crystal & symmetry & case & functional & theoretical band gap [eV] \\
\hline
Fe2Co3Ge & P-3m1 & -3% uniaxial strain along [0001], other dimensions held & PBEsol & 0.0 \\